DFT results

TiWO3 (C2/m), (100) surface, 10.4 Å film
functional: MS0
calculated band gap: 0.0 eV